PET-MAD-S 1.6 (machine-learned potential) predicts that NaMgLaAg (F4̄3m) has a ΔEf of -0.01 eV per atom.